Simulation summary

Calculations on MoCl5 on amorphous SiO2 with 4.1 Si-CH3 groups/nm² (coverage 0.69 × 10¹⁴ cm⁻², molecular state) with rev-vdW-DF2//r2SCAN+rVV10 (remark: not checked against measurements; one small patch, and a learned potential made the glass) yield an adsorption energy E_ads (negative = exothermic) of -0.48 eV.

Calculations on SiH3(NMe2) adsorbed on chlorinated monoclinic HfO2(-111), with 2.3 terminal Cl and 6.9 bridging Cl per nm² (coverage 0.76 per nm², intact) with ωB97M-V//r2SCAN+rVV10 (remark: not checked against measurements) yield an adsorption energy E_ads (negative = exothermic) of -0.51 eV.

With r2SCAN+rVV10, we obtain for tBuNH2 adsorbed on fluorinated α-Al2O3(0001), with 15.3 bridging F per nm² (coverage 0.73 × 10¹⁴ cm⁻², molecular state) (remark: not checked against measurements) an adsorption energy E_ads (negative = exothermic) of -0.38 eV.

With r2SCAN+rVV10//rev-vdW-DF2, we obtain for the SiH2(CH3)2 adsorbate on Co(0001) (remark: the same calculation in rev-vdW-DF2 missed its lab check; some starts fell apart, so it may be short-lived) an E_ads (negative if bound) of -0.36 eV and a formation energy taking CH4(g), SiH4(g) and H2(g) as reference states of 0.14 eV.